{"compound": "SiSTe", "space_group": "P21/c", "system": "2D sheet, 1-layer-thick film", "method": "rev-vdW-DF2", "CBM depth below vacuum [eV]": 3.74}
{"compound": "ordered MgSe0.8Te0.2 (1 0 0)", "space_group": "I-4m2", "system": "slab thickness = 4.3 Å", "method": "MS0", "CBM depth below vacuum [eV]": 2.84}
{"compound": "ordered GaP0.5As0.5 (1 0 0)", "space_group": "Pca21", "system": "slab thickness = 10.2 Å", "method": "DFT (r2SCAN)", "CBM depth below vacuum [eV]": 4.04}
{"compound": "PbO2", "space_group": "Pnma", "system": "(100) surface, 8.1 Å film", "method": "hybrid DFT (HSE06)", "remark": "doubtful: this k-mesh is coarse for a metal", "CBM depth below vacuum [eV]": 7.04}
{"compound": "A-type yttrium(III) oxide (10-11)", "space_group": "P-3m1", "system": "slab thickness = 11.1 Å", "method": "r²SCAN+D3(BJ)", "CBM depth below vacuum [eV]": 1.27, "observed": "Y2O3 (Ia-3): electron affinity 1.84 eV"}
{"compound": "quartz (silicon dioxide)", "space_group": "P3221", "system": "(0001)-oriented surface, slab thickness = 7.3 Å", "method": "PBEsol+D3(BJ)", "CBM depth below vacuum [eV]": 4.68, "observed": "SiO2 (amorphous): electron affinity 0.9 eV (298 K)"}
{"compound": "Lu2Zr2O7", "space_group": "C2/m", "system": "(010) surface, 9.2 Å film", "method": "EV93", "CBM depth below vacuum [eV]": 2.05}
{"compound": "Nb2Sn3S10", "space_group": "C2/m", "system": "2D sheet, 2-layer", "method": "rVV10", "CBM depth below vacuum [eV]": 5.77}
{"compound": "tantalum(IV) oxide (TaO2)", "space_group": "P21/c", "system": "(0 1 0)-oriented surface, slab thickness = 9.6 Å", "method": "vdW-DF2", "CBM depth below vacuum [eV]": 4.55}
{"compound": "BaMgO2 (0 0 1)", "space_group": "Pnma", "system": "slab thickness = 18.0 Å", "method": "vdW-DF", "CBM depth below vacuum [eV]": 1.44}
{"compound": "scandium orthoaluminate (ScAlO3)", "system": "(010)-oriented film, about 8 Å thick, orientation given in the ordered crystal's axes, with indium in place of the outermost scandium", "method": "SOGGA", "CBM depth below vacuum [eV]": 4.02}
{"compound": "ordered Mg0.5Cd0.25Zn0.25Se (11-20)", "space_group": "P3m1", "system": "slab thickness = 8.3 Å", "method": "DFT (r2SCAN)", "CBM depth below vacuum [eV]": 3.54}
{"compound": "BaNbRhO6 (11-20)", "space_group": "P312", "system": "slab thickness = 5.3 Å", "method": "DFT (r2SCAN)", "CBM depth below vacuum [eV]": 5.24}
{"compound": "alpha-gallia (0001)", "system": "slab thickness = 4.5 Å", "method": "rSCAN", "CBM depth below vacuum [eV]": 3.54, "observed": "Ga2O3 (C2/m): electron affinity 4 eV (approximate)"}
{"compound": "Lu2TlF7 (1 0 0)", "space_group": "Cmmm", "system": "slab thickness = 10.3 Å", "method": "DFT (PBEsol)", "CBM depth below vacuum [eV]": 2.42}
{"compound": "ordered MgSn0.5Si0.5P2 (1 0 0)", "space_group": "I-4", "system": "slab thickness = 8.7 Å", "method": "DFT (PBEsol)", "CBM depth below vacuum [eV]": 3.93}
{"compound": "Ba2Sn3O8 (1 1 0)", "space_group": "C2/m", "system": "slab thickness = 17.1 Å", "method": "HSE12", "CBM depth below vacuum [eV]": 2.13}
{"compound": "CaMgSi2P4 (1 0 0)", "space_group": "I-4", "system": "slab thickness = 12.6 Å", "method": "TASK", "CBM depth below vacuum [eV]": 4.14}
{"compound": "LuSeO3F (0 1 0)", "space_group": "P21/m", "system": "slab thickness = 13.8 Å", "method": "DFT (PBEsol)", "remark": "doubtful: the cells may differ in a second way, such as a distortion that only some of them made, so their differences needn't come from the stated change", "CBM depth below vacuum [eV]": 3.07}
{"compound": "NbTeI3", "space_group": "P2/c", "system": "2D sheet, 1-layer-thick film", "method": "r²SCAN+D3(BJ)", "CBM depth below vacuum [eV]": 4.53}
{"compound": "PbB2Se4 (1 0 0)", "space_group": "I422", "system": "slab thickness = 7.4 Å", "method": "DFT (PBEsol)", "CBM depth below vacuum [eV]": 3.88}
{"compound": "ordered PbS0.25Se0.5Te0.25 (1 1 0)", "space_group": "P4/mmm", "system": "slab thickness = 9.2 Å", "method": "DFT (r2SCAN)", "CBM depth below vacuum [eV]": 3.66}
{"compound": "CuInS2", "system": "(010) film, about 8 Å thick (on the ordered crystal's own axes)", "method": "MGGAC", "CBM depth below vacuum [eV]": 4.18}
{"compound": "Bi5SbSe2Te7", "space_group": "Cm", "system": "2D sheet, 2-layer", "method": "rVV10", "remark": "doubtful", "CBM depth below vacuum [eV]": 4.87}